DFT results

Mg2GeO4 (Fd-3m), temperature: 300, mass of: Ge, mass: 28.0 by Boltzmann equation in r²SCAN, with Ge's mass set to 28 => share of the lattice thermal conductivity that is tunnelling between modes at 300 K by the Boltzmann equation in r2SCAN, with one element's mass changed 2.23 %, share of the heat-carrying phonons' scattering that is by four-phonon collisions at 300 K by the Boltzmann equation in r2SCAN, with one element's mass changed 3.6 %, free path beyond which half of the heat is carried at 300 K by the Boltzmann equation in r2SCAN, with one element's mass changed 76.8 nm, lattice thermal conductivity along a at 300 K by the Boltzmann equation in r2SCAN, with one element's mass changed 42.40 W/(m K), lattice thermal conductivity along b at 300 K by the Boltzmann equation in r2SCAN, with one element's mass changed 42.40 W/(m K), lattice thermal conductivity along c at 300 K by the Boltzmann equation in r2SCAN, with one element's mass changed 42.40 W/(m K)
MgS (F-43m), temperature: 300, mass of: S, mass: 27.9 by Boltzmann equation in r²SCAN, with S's mass set to 27.9 => share of the lattice thermal conductivity that is tunnelling between modes at 300 K by the Boltzmann equation in r2SCAN, with one element's mass changed 0.00 %, share of the heat-carrying phonons' scattering that is by four-phonon collisions at 300 K by the Boltzmann equation in r2SCAN, with one element's mass changed 12.0 %, free path beyond which half of the heat is carried at 300 K by the Boltzmann equation in r2SCAN, with one element's mass changed 66.8 nm, lattice thermal conductivity along a at 300 K by the Boltzmann equation in r2SCAN, with one element's mass changed 43.47 W/(m K), lattice thermal conductivity along b at 300 K by the Boltzmann equation in r2SCAN, with one element's mass changed 43.47 W/(m K), lattice thermal conductivity along c at 300 K by the Boltzmann equation in r2SCAN, with one element's mass changed 43.47 W/(m K)
FeSi-type OsSi, temperature: 300, mass of: Os, mass: 101.1 by Boltzmann equation in r²SCAN, with Os's mass set to 101.1 => share of the lattice thermal conductivity that is tunnelling between modes at 300 K by the Boltzmann equation in r2SCAN, with one element's mass changed 1.00 %, share of the heat-carrying phonons' scattering that is by four-phonon collisions at 300 K by the Boltzmann equation in r2SCAN, with one element's mass changed 4.0 %, free path beyond which half of the heat is carried at 300 K by the Boltzmann equation in r2SCAN, with one element's mass changed 51.9 nm, lattice thermal conductivity along a at 300 K by the Boltzmann equation in r2SCAN, with one element's mass changed 19.77 W/(m K), lattice thermal conductivity along b at 300 K by the Boltzmann equation in r2SCAN, with one element's mass changed 19.77 W/(m K), lattice thermal conductivity along c at 300 K by the Boltzmann equation in r2SCAN, with one element's mass changed 19.77 W/(m K)
ordered chalcopyrite SnZnP2, temperature: 300, mass of: Zn, mass: 112.4 by Boltzmann equation in r²SCAN+rVV10, with Zn's mass set to 112.4 => share of the lattice thermal conductivity that is tunnelling between modes at 300 K by the Boltzmann equation in r2SCAN, with one element's mass changed 0.72 %, share of the heat-carrying phonons' scattering that is by four-phonon collisions at 300 K by the Boltzmann equation in r2SCAN, with one element's mass changed 12.9 %, free path beyond which half of the heat is carried at 300 K by the Boltzmann equation in r2SCAN, with one element's mass changed 327.6 nm, lattice thermal conductivity along a at 300 K by the Boltzmann equation in r2SCAN, with one element's mass changed 30.83 W/(m K), lattice thermal conductivity along b at 300 K by the Boltzmann equation in r2SCAN, with one element's mass changed 30.83 W/(m K), lattice thermal conductivity along c at 300 K by the Boltzmann equation in r2SCAN, with one element's mass changed 32.35 W/(m K)
benitoite-type TiBaSi3O9, temperature: 300, mass of: Ti, mass: 118.7 by Boltzmann equation in r²SCAN, with Ti's mass set to 118.7 => share of the lattice thermal conductivity that is tunnelling between modes at 300 K by the Boltzmann equation in r2SCAN, with one element's mass changed 14.00 %, share of the heat-carrying phonons' scattering that is by four-phonon collisions at 300 K by the Boltzmann equation in r2SCAN, with one element's mass changed 8.0 %, free path beyond which half of the heat is carried at 300 K by the Boltzmann equation in r2SCAN, with one element's mass changed 14.4 nm, lattice thermal conductivity along a at 300 K by the Boltzmann equation in r2SCAN, with one element's mass changed 2.28 W/(m K), lattice thermal conductivity along b at 300 K by the Boltzmann equation in r2SCAN, with one element's mass changed 2.28 W/(m K), lattice thermal conductivity along c at 300 K by the Boltzmann equation in r2SCAN, with one element's mass changed 3.66 W/(m K)
LaPdBi (F-43m), temperature: 300, mass of: Pd, mass: 27.0 by Boltzmann equation in r²SCAN, with Pd's mass set to 27 => share of the lattice thermal conductivity that is tunnelling between modes at 300 K by the Boltzmann equation in r2SCAN, with one element's mass changed 1.00 %, share of the heat-carrying phonons' scattering that is by four-phonon collisions at 300 K by the Boltzmann equation in r2SCAN, with one element's mass changed 8.0 %, free path beyond which half of the heat is carried at 300 K by the Boltzmann equation in r2SCAN, with one element's mass changed 42.3 nm, lattice thermal conductivity along a at 300 K by the Boltzmann equation in r2SCAN, with one element's mass changed 4.67 W/(m K), lattice thermal conductivity along b at 300 K by the Boltzmann equation in r2SCAN, with one element's mass changed 4.67 W/(m K), lattice thermal conductivity along c at 300 K by the Boltzmann equation in r2SCAN, with one element's mass changed 4.67 W/(m K)
WYB4 (Pbam, no. 55), temperature: 300, mass of: B, mass: 40.0 by Boltzmann equation in r²SCAN, with B's mass set to 40 => share of the lattice thermal conductivity that is tunnelling between modes at 300 K by the Boltzmann equation in r2SCAN, with one element's mass changed 1.25 %, share of the heat-carrying phonons' scattering that is by four-phonon collisions at 300 K by the Boltzmann equation in r2SCAN, with one element's mass changed 1.2 %, free path beyond which half of the heat is carried at 300 K by the Boltzmann equation in r2SCAN, with one element's mass changed 102.1 nm, lattice thermal conductivity along a at 300 K by the Boltzmann equation in r2SCAN, with one element's mass changed 18.89 W/(m K), lattice thermal conductivity along b at 300 K by the Boltzmann equation in r2SCAN, with one element's mass changed 16.85 W/(m K), lattice thermal conductivity along c at 300 K by the Boltzmann equation in r2SCAN, with one element's mass changed 22.71 W/(m K)
Na2PtO2 (Immm), temperature: 300, mass of: Na, mass: 85.5 by Boltzmann equation in r²SCAN, with Na's mass set to 85.5 => share of the lattice thermal conductivity that is tunnelling between modes at 300 K by the Boltzmann equation in r2SCAN, with one element's mass changed 1.16 %, share of the heat-carrying phonons' scattering that is by four-phonon collisions at 300 K by the Boltzmann equation in r2SCAN, with one element's mass changed 21.1 %, free path beyond which half of the heat is carried at 300 K by the Boltzmann equation in r2SCAN, with one element's mass changed 26.6 nm, lattice thermal conductivity along a at 300 K by the Boltzmann equation in r2SCAN, with one element's mass changed 25.51 W/(m K), lattice thermal conductivity along b at 300 K by the Boltzmann equation in r2SCAN, with one element's mass changed 6.81 W/(m K), lattice thermal conductivity along c at 300 K by the Boltzmann equation in r2SCAN, with one element's mass changed 5.39 W/(m K)
SnNiTh (F-43m, no. 216), temperature: 300, mass of: Th, mass: 118.7 by Boltzmann equation in r²SCAN, with Th's mass set to 118.7 => share of the lattice thermal conductivity that is tunnelling between modes at 300 K by the Boltzmann equation in r2SCAN, with one element's mass changed 1.28 %, share of the heat-carrying phonons' scattering that is by four-phonon collisions at 300 K by the Boltzmann equation in r2SCAN, with one element's mass changed 14.3 %, free path beyond which half of the heat is carried at 300 K by the Boltzmann equation in r2SCAN, with one element's mass changed 21.0 nm, lattice thermal conductivity along a at 300 K by the Boltzmann equation in r2SCAN, with one element's mass changed 8.08 W/(m K), lattice thermal conductivity along b at 300 K by the Boltzmann equation in r2SCAN, with one element's mass changed 8.08 W/(m K), lattice thermal conductivity along c at 300 K by the Boltzmann equation in r2SCAN, with one element's mass changed 8.08 W/(m K)
Ti4SrO9 (P4/n, no. 85), temperature: 300, mass of: Sr, mass: 40.1 by Boltzmann equation in r²SCAN, with Sr's mass set to 40.1 (remark: relaxed again to a c axis 7% shorter than its try's) => share of the lattice thermal conductivity that is tunnelling between modes at 300 K by the Boltzmann equation in r2SCAN, with one element's mass changed 7.38 %, share of the heat-carrying phonons' scattering that is by four-phonon collisions at 300 K by the Boltzmann equation in r2SCAN, with one element's mass changed 5.1 %, free path beyond which half of the heat is carried at 300 K by the Boltzmann equation in r2SCAN, with one element's mass changed 41.6 nm, lattice thermal conductivity along a at 300 K by the Boltzmann equation in r2SCAN, with one element's mass changed 8.86 W/(m K), lattice thermal conductivity along b at 300 K by the Boltzmann equation in r2SCAN, with one element's mass changed 8.86 W/(m K), lattice thermal conductivity along c at 300 K by the Boltzmann equation in r2SCAN, with one element's mass changed 3.64 W/(m K)
K2Zn3SiAs4 (C222), temperature: 300, grain: 50, mass of: Zn, mass: 16.0 by Boltzmann equation in r²SCAN, with Zn's mass set to 16 => share of the lattice thermal conductivity that is tunnelling between modes at 300 K by the Boltzmann equation in r2SCAN, with one element's mass changed 13.93 %, share of the heat-carrying phonons' scattering that is by four-phonon collisions at 300 K by the Boltzmann equation in r2SCAN, with one element's mass changed 14.9 %, free path beyond which half of the heat is carried at 300 K by the Boltzmann equation in r2SCAN, with one element's mass changed 8.5 nm, lattice thermal conductivity along a at 300 K by the Boltzmann equation in r2SCAN, with one element's mass changed 2.44 W/(m K), lattice thermal conductivity along b at 300 K by the Boltzmann equation in r2SCAN, with one element's mass changed 0.77 W/(m K), lattice thermal conductivity along c at 300 K by the Boltzmann equation in r2SCAN, with one element's mass changed 2.42 W/(m K)
LiNbO3-type SnZnO3 (R3c, no. 161), temperature: 300, mass of: Zn, mass: 24.3 by Boltzmann equation in r²SCAN, with Zn's mass set to 24.3 => share of the lattice thermal conductivity that is tunnelling between modes at 300 K by the Boltzmann equation in r2SCAN, with one element's mass changed 4.00 %, share of the heat-carrying phonons' scattering that is by four-phonon collisions at 300 K by the Boltzmann equation in r2SCAN, with one element's mass changed 11.0 %, free path beyond which half of the heat is carried at 300 K by the Boltzmann equation in r2SCAN, with one element's mass changed 55.8 nm, lattice thermal conductivity along a at 300 K by the Boltzmann equation in r2SCAN, with one element's mass changed 9.22 W/(m K), lattice thermal conductivity along b at 300 K by the Boltzmann equation in r2SCAN, with one element's mass changed 9.22 W/(m K), lattice thermal conductivity along c at 300 K by the Boltzmann equation in r2SCAN, with one element's mass changed 10.41 W/(m K)
beta-Mo2HfO8, temperature: 300, mass of: Hf, mass: 45.0 by Boltzmann equation in r²SCAN, with Hf's mass set to 45 => share of the lattice thermal conductivity that is tunnelling between modes at 300 K by the Boltzmann equation in r2SCAN, with one element's mass changed 19.61 %, share of the heat-carrying phonons' scattering that is by four-phonon collisions at 300 K by the Boltzmann equation in r2SCAN, with one element's mass changed 19.2 %, free path beyond which half of the heat is carried at 300 K by the Boltzmann equation in r2SCAN, with one element's mass changed 9.5 nm, lattice thermal conductivity along a at 300 K by the Boltzmann equation in r2SCAN, with one element's mass changed 2.70 W/(m K), lattice thermal conductivity along b at 300 K by the Boltzmann equation in r2SCAN, with one element's mass changed 2.04 W/(m K), lattice thermal conductivity along c at 300 K by the Boltzmann equation in r2SCAN, with one element's mass changed 2.75 W/(m K)
Al4SbAs3 (P-43m), temperature: 300, mass of: As, mass: 121.8 by Boltzmann equation in r²SCAN+rVV10, with As's mass set to 121.8 => share of the lattice thermal conductivity that is tunnelling between modes at 300 K by the Boltzmann equation in r2SCAN, with one element's mass changed 1.00 %, share of the heat-carrying phonons' scattering that is by four-phonon collisions at 300 K by the Boltzmann equation in r2SCAN, with one element's mass changed 26.0 %, free path beyond which half of the heat is carried at 300 K by the Boltzmann equation in r2SCAN, with one element's mass changed 217.5 nm, lattice thermal conductivity along a at 300 K by the Boltzmann equation in r2SCAN, with one element's mass changed 61.58 W/(m K), lattice thermal conductivity along b at 300 K by the Boltzmann equation in r2SCAN, with one element's mass changed 61.58 W/(m K), lattice thermal conductivity along c at 300 K by the Boltzmann equation in r2SCAN, with one element's mass changed 61.58 W/(m K)
rosiaite-type CaSb2O6, temperature: 300, mass of: Ca, mass: 137.3 by Boltzmann equation in r²SCAN, with Ca's mass set to 137.3 => share of the lattice thermal conductivity that is tunnelling between modes at 300 K by the Boltzmann equation in r2SCAN, with one element's mass changed 1.91 %, share of the heat-carrying phonons' scattering that is by four-phonon collisions at 300 K by the Boltzmann equation in r2SCAN, with one element's mass changed 8.7 %, free path beyond which half of the heat is carried at 300 K by the Boltzmann equation in r2SCAN, with one element's mass changed 37.7 nm, lattice thermal conductivity along a at 300 K by the Boltzmann equation in r2SCAN, with one element's mass changed 12.62 W/(m K), lattice thermal conductivity along b at 300 K by the Boltzmann equation in r2SCAN, with one element's mass changed 12.62 W/(m K), lattice thermal conductivity along c at 300 K by the Boltzmann equation in r2SCAN, with one element's mass changed 5.97 W/(m K)
BaSiN2 (Cmce, no. 64), temperature: 300, mass of: Ba, mass: 40.1 by Boltzmann equation in r²SCAN, with Ba's mass set to 40.1 => share of the lattice thermal conductivity that is tunnelling between modes at 300 K by the Boltzmann equation in r2SCAN, with one element's mass changed 3.81 %, share of the heat-carrying phonons' scattering that is by four-phonon collisions at 300 K by the Boltzmann equation in r2SCAN, with one element's mass changed 5.8 %, free path beyond which half of the heat is carried at 300 K by the Boltzmann equation in r2SCAN, with one element's mass changed 27.6 nm, lattice thermal conductivity along a at 300 K by the Boltzmann equation in r2SCAN, with one element's mass changed 12.10 W/(m K), lattice thermal conductivity along b at 300 K by the Boltzmann equation in r2SCAN, with one element's mass changed 5.59 W/(m K), lattice thermal conductivity along c at 300 K by the Boltzmann equation in r2SCAN, with one element's mass changed 10.94 W/(m K)
GaMg2AgS4 (Pmn21, no. 31), temperature: 300, mass of: Ag, mass: 300.0 by Boltzmann equation in r²SCAN, with Ag's mass set to 300 => share of the lattice thermal conductivity that is tunnelling between modes at 300 K by the Boltzmann equation in r2SCAN, with one element's mass changed 6.69 %, share of the heat-carrying phonons' scattering that is by four-phonon collisions at 300 K by the Boltzmann equation in r2SCAN, with one element's mass changed 21.2 %, free path beyond which half of the heat is carried at 300 K by the Boltzmann equation in r2SCAN, with one element's mass changed 25.5 nm, lattice thermal conductivity along a at 300 K by the Boltzmann equation in r2SCAN, with one element's mass changed 2.60 W/(m K), lattice thermal conductivity along b at 300 K by the Boltzmann equation in r2SCAN, with one element's mass changed 2.18 W/(m K), lattice thermal conductivity along c at 300 K by the Boltzmann equation in r2SCAN, with one element's mass changed 2.53 W/(m K)
geikielite (MgTiO3) (R-3), temperature: 300, mass of: Mg, mass: 55.9 by Boltzmann equation in r²SCAN, with Mg's mass set to 55.9 => share of the lattice thermal conductivity that is tunnelling between modes at 300 K by the Boltzmann equation in r2SCAN, with one element's mass changed 4.59 %, share of the heat-carrying phonons' scattering that is by four-phonon collisions at 300 K by the Boltzmann equation in r2SCAN, with one element's mass changed 4.7 %, free path beyond which half of the heat is carried at 300 K by the Boltzmann equation in r2SCAN, with one element's mass changed 61.7 nm, lattice thermal conductivity along a at 300 K by the Boltzmann equation in r2SCAN, with one element's mass changed 10.89 W/(m K), lattice thermal conductivity along b at 300 K by the Boltzmann equation in r2SCAN, with one element's mass changed 10.89 W/(m K), lattice thermal conductivity along c at 300 K by the Boltzmann equation in r2SCAN, with one element's mass changed 10.80 W/(m K)
SnCd2GeP4 (I-4, no. 82), temperature: 300, mass of: Cd, mass: 24.3 by Boltzmann equation in r²SCAN, with Cd's mass set to 24.3 => share of the lattice thermal conductivity that is tunnelling between modes at 300 K by the Boltzmann equation in r2SCAN, with one element's mass changed 0.68 %, share of the heat-carrying phonons' scattering that is by four-phonon collisions at 300 K by the Boltzmann equation in r2SCAN, with one element's mass changed 8.5 %, free path beyond which half of the heat is carried at 300 K by the Boltzmann equation in r2SCAN, with one element's mass changed 259.0 nm, lattice thermal conductivity along a at 300 K by the Boltzmann equation in r2SCAN, with one element's mass changed 18.44 W/(m K), lattice thermal conductivity along b at 300 K by the Boltzmann equation in r2SCAN, with one element's mass changed 18.44 W/(m K), lattice thermal conductivity along c at 300 K by the Boltzmann equation in r2SCAN, with one element's mass changed 18.66 W/(m K)
Al3AgAs2Te2 (P-4m2, no. 115), temperature: 300, mass of: As, mass: 168.0 by Boltzmann equation in r²SCAN+rVV10, with As's mass set to 168 => share of the lattice thermal conductivity that is tunnelling between modes at 300 K by the Boltzmann equation in r2SCAN, with one element's mass changed 2.46 %, share of the heat-carrying phonons' scattering that is by four-phonon collisions at 300 K by the Boltzmann equation in r2SCAN, with one element's mass changed 21.8 %, free path beyond which half of the heat is carried at 300 K by the Boltzmann equation in r2SCAN, with one element's mass changed 20.5 nm, lattice thermal conductivity along a at 300 K by the Boltzmann equation in r2SCAN, with one element's mass changed 3.97 W/(m K), lattice thermal conductivity along b at 300 K by the Boltzmann equation in r2SCAN, with one element's mass changed 3.97 W/(m K), lattice thermal conductivity along c at 300 K by the Boltzmann equation in r2SCAN, with one element's mass changed 1.18 W/(m K)
chalcopyrite BeSiAs2 (I-42d, no. 122), temperature: 300, mass of: Be, mass: 43.5 by Boltzmann equation in r²SCAN+rVV10, with Be's mass set to 43.5 => share of the lattice thermal conductivity that is tunnelling between modes at 300 K by the Boltzmann equation in r2SCAN, with one element's mass changed 0.61 %, share of the heat-carrying phonons' scattering that is by four-phonon collisions at 300 K by the Boltzmann equation in r2SCAN, with one element's mass changed 7.4 %, free path beyond which half of the heat is carried at 300 K by the Boltzmann equation in r2SCAN, with one element's mass changed 244.4 nm, lattice thermal conductivity along a at 300 K by the Boltzmann equation in r2SCAN, with one element's mass changed 65.53 W/(m K), lattice thermal conductivity along b at 300 K by the Boltzmann equation in r2SCAN, with one element's mass changed 65.53 W/(m K), lattice thermal conductivity along c at 300 K by the Boltzmann equation in r2SCAN, with one element's mass changed 59.74 W/(m K)
InCdSbTe (R3m, no. 160), temperature: 300, mass of: Cd, mass: 300.0 by Boltzmann equation in r²SCAN+rVV10, with Cd's mass set to 300 => share of the lattice thermal conductivity that is tunnelling between modes at 300 K by the Boltzmann equation in r2SCAN, with one element's mass changed 0.79 %, share of the heat-carrying phonons' scattering that is by four-phonon collisions at 300 K by the Boltzmann equation in r2SCAN, with one element's mass changed 26.3 %, free path beyond which half of the heat is carried at 300 K by the Boltzmann equation in r2SCAN, with one element's mass changed 75.1 nm, lattice thermal conductivity along a at 300 K by the Boltzmann equation in r2SCAN, with one element's mass changed 4.61 W/(m K), lattice thermal conductivity along b at 300 K by the Boltzmann equation in r2SCAN, with one element's mass changed 4.61 W/(m K), lattice thermal conductivity along c at 300 K by the Boltzmann equation in r2SCAN, with one element's mass changed 3.36 W/(m K)
GaZn2NaTe4 (I-42m, no. 121), temperature: 300, mass of: Na, mass: 6.9 by Boltzmann equation in r²SCAN, with Na's mass set to 6.9 => share of the lattice thermal conductivity that is tunnelling between modes at 300 K by the Boltzmann equation in r2SCAN, with one element's mass changed 3.76 %, share of the heat-carrying phonons' scattering that is by four-phonon collisions at 300 K by the Boltzmann equation in r2SCAN, with one element's mass changed 16.6 %, free path beyond which half of the heat is carried at 300 K by the Boltzmann equation in r2SCAN, with one element's mass changed 29.5 nm, lattice thermal conductivity along a at 300 K by the Boltzmann equation in r2SCAN, with one element's mass changed 2.28 W/(m K), lattice thermal conductivity along b at 300 K by the Boltzmann equation in r2SCAN, with one element's mass changed 2.28 W/(m K), lattice thermal conductivity along c at 300 K by the Boltzmann equation in r2SCAN, with one element's mass changed 2.06 W/(m K)
Ta3NaO8 (Ibam, no. 72), temperature: 300, mass of: Na, mass: 107.9 by Boltzmann equation in r²SCAN, with Na's mass set to 107.9 => share of the lattice thermal conductivity that is tunnelling between modes at 300 K by the Boltzmann equation in r2SCAN, with one element's mass changed 26.77 %, share of the heat-carrying phonons' scattering that is by four-phonon collisions at 300 K by the Boltzmann equation in r2SCAN, with one element's mass changed 14.5 %, free path beyond which half of the heat is carried at 300 K by the Boltzmann equation in r2SCAN, with one element's mass changed 3.0 nm, lattice thermal conductivity along a at 300 K by the Boltzmann equation in r2SCAN, with one element's mass changed 3.55 W/(m K), lattice thermal conductivity along b at 300 K by the Boltzmann equation in r2SCAN, with one element's mass changed 2.25 W/(m K), lattice thermal conductivity along c at 300 K by the Boltzmann equation in r2SCAN, with one element's mass changed 2.30 W/(m K)